First-principles data

Formula & Space group & Case & Theory & Remark & Result \\
\hline
Gd-doped tetragonal (P42/nmc) ZrO2 with Gd on 6.25% of cation sites and compensating vacancies on 1.56% of O sites & - & +1% biaxial strain relative to the polar phase's (001) plane, lowest-energy orientation for this phase, one Zr30Gd2O63 SQS cell & GGA-PBEsol & not checked against measurements; the tetragonal cell is distorted, and is tetragonal only on average & tr(ε_∞)/3 5.18 \\
process NbO(g) + e⁻ → Nb⁺(g) + O(g) + 2e⁻ & - & - & CCSD(T)//ωB97X-D3(BJ) & not checked against measurements; a large triples correction; an atom's spin-orbit lowering may be too small & thermochemical threshold at 0 K 14.51 eV \\
gaseous tin tetrachloride (SnCl4) & - & Sn atom (bonded to 4 Cl), isolated, in vacuum & HSE06 ΔSCF on r2SCAN+rVV10 geometries & its calibration, in a metal, may not carry over & Sn 3d5/2 binding energy (referenced to the vacuum level, calibrated to one measured line) 495.06 eV \\
gaseous SiClBr3⁺ & - & doublet, cation of: tribromochlorosilane & ωB97X-D3(BJ) & - & Hirshfeld charge q(Si) 0.35 e; Hirshfeld charge q(Cl) 0.04 e; minimum Hirshfeld charge on a single Br atom 0.10 e; max. Hirshfeld charge on one Br atom 0.25 e; spin population (Hirshfeld) of the silicon atom 0.01; spin population (Hirshfeld) of the chlorine atom 0.00 \\
rhombohedral ZnInGaO4 & R3m, rhombohedral & Hf replacing Ga (HfGa), orientationally averaged, ordered configuration, 1×10²⁰ cm⁻³ defects in the +1 charge state, without scattering by free carriers & PBEsol (partly with r2SCAN force constants) + T-matrix and Boltzmann transport & the same calculation in r2SCAN missed its lab check on dopants that give free carriers; the defect's scattering is probably a little low; the real, disordered material conducts heat much less well & κ_lat(200 K) 31.9 W m-1 K-1; κ_lat(400 K) 14.4 W m-1 K-1; κ_lat(600 K) 9.26 W m-1 K-1 \\
oxidation of the Ge–Sn linkage in the GeSn model compound GeH2(OH)–SnH3 with AcOOH in H2O & - & 3 additional explicit water molecules, 1 M etchant, single-step oxidation & PBE0-D3(BJ)/SMD//B3LYP-D4 & this method missed its lab check; the change with temperature is unreliable; B3LYP-D4 and ωB97M-V disagree, so the saddle may be misplaced & log10(k_Eyring/s⁻¹) per bond at 80 °C with 1 mol/L etchant -3.7 \\
antipolar orthorhombic (Pbca) HfO2 with Ce on 12.5% of the cation sites, with the dopants clustered on neighbouring sites & - & no applied stress or strain, modeled with a Hf28Ce4O64 cell & GGA-PBEsol & - & shortest cell edge in the pseudocubic setting 5.051 angstrom; intermediate-length cell edge in the pseudocubic setting 5.101 angstrom; pseudocubic long-axis length 5.252 angstrom \\
initially bare Si(100), with buckled dimers (p(2×2)), after adding 13.5 F per nm² & - & one impact of a neutral 25 eV Ar atom, incident along the normal, on a line that passes 0.72 Å from F 1.0 Å above the top and 1.81 Å from Si 0.2 Å below the top, slab at 0 K, at the moment of the greatest force on the projectile & RPBE on r2SCAN geometries & not checked against measurements; one trajectory, not a mean & potential energy U, with U = 0 for the slab at rest and the projectile infinitely far away 9.05 eV \\
hexagonal Ru & P6_3/mmc, hexagonal & freestanding 2.99 nm (0001) film, slab of 14 atomic layers, ordered N adlayer (7.9 atoms/nm²) on the top surface & PBEsol on rescaled r2SCAN geometries & - & density of states at the Fermi energy per conductor atom 0.896 states/(eV atom) \\
Cl⁺ fragment ion production via e⁻ + ZrCl2(OH) → ZrCl(OH) + Cl⁺ + 2e⁻ in the gas phase & - & - & B2GP-PLYP-D3(BJ)//ωB97X-D3(BJ) & not checked against measurements; a ground state's spin is unsure & thermochemical threshold at 0 K 18.27 eV \\
3C-SiC & F-43m & Ni on Si's site, charge -1, 3 unpaired electrons, no free-carrier scattering & r2SCAN + T-matrix and Boltzmann transport & this method missed its lab check on dopants that give free carriers; the defect's scattering is probably a little low; leaves out scattering by the defect's spin or reorientation; may not be converged in the phonon mesh & defect concentration giving Δκ_L/κ_L,0 = −10% at 300 K 4.6e+18 cm⁻³; defect concentration giving Δκ_L/κ_L,0 = −50% at 300 K 1.1e+20 cm⁻³ \\
V_O near the a-Al2O3/β-Ga2O3(-201) interface & - & 1.0 Å into the amorphous Al2O3 from interface 2, at a site bonded to 3 Al, Fermi level at the VBM of β-Ga2O3, against O2 molecules & r²SCAN & one site in one model; not checked against measurements & defect formation energy E_f for q = +1 3.56 eV; defect formation energy E_f for q = 0 6.79 eV \\
dissociation of adsorbed Ti(CH3)Cl into adsorbed TiCl and CH3 on Si-terminated C49 TiSi2(021) (lattice parameters a < c < b) & - & - & optB88-vdW//rev-vdW-DF2 & this method puts whole depositions too far uphill & reaction energy with each species adsorbed separately -0.76 eV \\
the gas-phase reaction MoOF4 + Si(OH)(OSiH3)3 → MoO(OH)F3 + SiF(OSiH3)3 & - & second reactant: a molecular model of a lone silanol; surface modeled: silica & r2SCAN-D4//ωB97X-D3(BJ) & not checked against measurements & Δ‡H at 298 K (singlet PES, referenced to separated reactants) 9.6 kJ/mol \\
reaction of [In(H2O)6]³⁺ with CH5N in water to yield [In(CH5N)(H2O)5]³⁺ and H2O & - & ligand, in any protonation state: methylamine & LC-ωPBE-D3(BJ)/SMD//B3LYP-D4 with no outer waters & the same calculation in ωB97M-V/SMD missed its lab check; the method's mean absolute error on like measurements is 8.8 log units & log10 K_assoc at T = 25 °C 7.5 \\
hydroxylated monoclinic ZrO2(-111), with 4.5 bridging OH per nm² & - & reaction Ru(tmm)(CO)3 → Ru(tmm)(CO)2* + CO (Ru(tmm)(CO)3 = tricarbonyl(trimethylenemethane)ruthenium) at a full inhibitor layer of bis(dimethylamino)dimethylsilane (bound by SiMe2(NMe2)2 + H* → SiC4H12N* + C2H7N; 2.3 per nm²), less one molecule per cell,, 1.33 nm² cell & HSE06-D3(BJ)//r2SCAN+rVV10 & not checked against measurements; an unconfirmed saddle & ΔE‡ relative to the separated reactants 0.57 eV; energy barrier with respect to the adsorbed state 1.61 eV; change in transition-state energy due to the inhibitor (inhibited − uninhibited, most favorable site on each) -0.15 eV \\
gas-phase reaction Ir(triaz)3 → Ir(triaz)2 + triaz & - & triaz: 1,3-diisopropyltriazenido & a collision-limit estimate on PBE0-D3(BJ) & not checked against measurements & upper bound on log10(k∞/s⁻¹) at 200 °C -8.6; upper bound on log10(k∞/s⁻¹) at 300 °C -3.1; upper bound on log10(k∞/s⁻¹) at 400 °C 0.7 \\
the gas-phase dissociation Ir(NO)⁺ → Ir + NO⁺ & - & - & ωB97M-V//ωB97X-D3(BJ) & not checked against measurements; unsure, as CCSD(T) disagrees; includes a large, rough spin-orbit shift; the double hybrid and the other functionals disagree & dissociation energy at 0 K 3.64 eV \\
reaction 17 NiSi(s) + Ni(tmeda)Cl2(g) → 9 Ni2Si(s) + 1/2 Si3N4(s) + 6 SiC(s) + 1/2 SiCl4(g) + 8 H2(g) & - & tmeda: tetramethylethylenediamine & RPBE//rev-vdW-DF2 & this method missed its lab check, putting depositions too far uphill & reaction energy from total electronic energies -2.18 eV; ΔG at 200 °C with each gas at 1 bar -8.14 eV; ΔG at 300 °C with each gas at 1 bar -9.02 eV; ΔG at 400 °C with each gas at 1 bar -9.89 eV \\
the reaction Al(CH3CH(CH2)CH3)2* + ScCp2Cl* → Al(CH3CH(CH2)CH3)2Cl* + ScCp2* on Al/Sc-terminated Al3Sc(111) & - & - & harmonic transition-state theory on r2SCAN+rVV10//rev-vdW-DF2 & the same calculation in rev-vdW-DF2 missed its lab check on barriers & log10 of the forward rate constant in site⁻¹ s⁻¹ at 200 °C and unit coverages 7.0; log10 of the forward rate constant in site⁻¹ s⁻¹ at 300 °C and unit coverages 8.0; log10 of the forward rate constant in site⁻¹ s⁻¹ at 400 °C and unit coverages 8.7; lg(k_rev/s⁻¹) at 300 °C, site-normalised, unit coverages 9.2 \\
β-Ga2O3 & C2/m & Zn on Ga's site, tetrahedral Ga site, charge -1, no free-carrier scattering, 1e20 defects/cm³ & r2SCAN + T-matrix and Boltzmann transport & this method missed its lab check on dopants that give free carriers; the defect's scattering is probably a little low; the longest shear waves are probably too slow & mean defect scattering rate of 1 THz phonons 0.084 ns⁻¹ \\
a-WO3 surface (4.1 OH nm⁻²) representing the native oxide of tungsten & - & reaction O-[C3H9Si]* + Hf(NMe2)4 → O-Hf(NMe2)3* + [C3H9Si]NMe2 (Hf(NMe2)4 = tetrakis(dimethylamido)hafnium) at a full inhibitor layer of (dimethylamino)trimethylsilane (bound by SiMe3(NMe2) + H* → SiC3H9* + C2H7N; 2.7 per nm²), less one molecule per cell,, 1.46 nm² supercell & r2SCAN+rVV10 & not checked against measurements; one patch of a glass that a learned potential made & energy of the adsorbed products relative to the separated reactants -0.03 eV; ΔE_rxn (separated reactants → separated products) -0.82 eV \\
the gas-phase ion-pair formation e⁻ + SiHF → SiF⁺ + H⁻ + e⁻ & - & - & B2GP-PLYP-D3(BJ)//ωB97X-D3(BJ) & not checked against measurements & thermochemical threshold at 0 K 9.88 eV \\
Si27C18O45H54 supercell representing low-k OSG (SiCOH) with 2 terminal methyls per 3 Si & - & one CO molecule, bottleneck of one cell, d(center–nearest atom) = 1.38 Å in the unperturbed host, guest–host d_min = 2.39 Å for O···H & PBE0-D3(BJ) on r2SCAN+rVV10 geometries & not checked against measurements; the glass is a bond-switching model; one of the path's saddles is unconfirmed, so the barrier may be too low & energy barrier for permeation from the gas phase to the highest saddle point on the most favourable path through the glass 0.21 eV; diffusion barrier (highest point on the lowest-barrier path through the glass, relative to the lowest-energy site) 0.48 eV \\
isolated Cl⁰–Au⁰ atom pair & - & zero of energy at infinitely separated atoms, lowest electronic state obtained & scalar-relativistic Hartree-Fock & not checked against measurements & interaction energy at a separation of 0.7 Å 628.1 eV; interaction energy at a separation of 0.8 Å 377.0 eV; interaction energy at a separation of 0.9 Å 228.8 eV; interaction energy at a separation of 1 Å 142.0 eV; interaction energy at a separation of 1.1 Å 90.01 eV; interaction energy at a separation of 1.2 Å 57.78 eV \\
formation of the CClBr⁺/F⁻ ion pair in electron collisions with free CFClBr molecules & - & - & B2GP-PLYP-D3(BJ)//ωB97X-D3(BJ) & not checked against measurements & thermochemical threshold at 0 K 9.68 eV \\
aqueous cleavage of the Si-Si bond of SiF-Si at a corner of a ten-atom cage cut from silicon and capped with H, as on a (111) face (a cluster model of silicon) by F⁻ & - & associative attack at 1 molar etchant, with 3 more water molecules included explicitly & LC-ωPBE-D3(BJ)/SMD//B3LYP-D4 & this method missed its lab check; the change with temperature is unreliable; rough, as its top isn't a saddle; B3LYP-D4 and ωB97M-V disagree, so the saddle may be misplaced & log10(k_Eyring/s⁻¹) per bond at 80 °C with 1 mol/L etchant -4.0 \\
Hf site occupied by La in a stack of amorphous HfO2 between two W(110) contacts with an extra 6.2 O per nm² & - & 2.7 Å off the electrode's outermost plane at interface 1, site: 7 O, 8.8×10¹³ per cm² & r²SCAN & one site in one model & defect-induced gain in Bader electrons of the electrode -0.09; nearest-neighbor distance of the La atom, to O 2.33 angstrom; lanthanum Bader charge 2.09 e \\
isolated slab with 5 metal-atom layers built from bulk P42/nmc HfO2 in the (101) orientation & - & indexing cell 3.6 Å × 3.6 Å × 5.2 Å, O-to-NH substitution density of 4 per 45 Å² per side & one-shot HSE06 on r2SCAN+rVV10 orbitals and geometries & not checked against measurements; it may have no barrier to the lower form; sensitive to the arrangement of H; only metastable; the k-mesh can miss a band edge & EA (bulk band edge, mean of both faces) 0.40 eV \\
gas-phase reaction Rh(EtCp)(chd) + NH3 → Rh(NH2)(chd) + EtCpH & - & chd: 1,3-cyclohexadiene & PBE0-D3(BJ) & not checked against measurements & molar enthalpy of reaction, Δ_rH_m, at 298 K 200.5 kJ/mol; molar reaction entropy Δ_rS_m at 298 K and 1 bar 50 J/(mol K) \\
orthorhombic RhSi & Pnma, orthorhombic & Rh vacancy (VRh) & PBEsol + transition-state theory with r2SCAN vibrations & the same calculation in r2SCAN missed its lab check on diffusion in compounds; a lower path may exist & log10 D_d ∥ a (defect diffusivity in cm²/s, T = 300 °C) -24.2 \\
a-In–Ga–Zn–O with cation ratio In:Ga:Zn = 10:1:1 & - & O atom (bonded to 3 In and 1 Zn; 3.75 Å from the defect) at interstitial H (charge -1; as a hydroxyl; nearest metals In at 2.6 Å, In at 2.7 Å, In at 2.7 Å, In at 2.8 Å and In at 2.9 Å) & r²SCAN & such values missed their lab check; a learned potential made the glass; it may ionize in a larger cell; metals trap two of the electrons, and in HSE06 such forms are almost never as stable as charge +1; the sign means little, as η is near 1 & ¹⁷O C_Q 2.87 MHz; asymmetry parameter of the nuclear quadrupole interaction 0.94 \\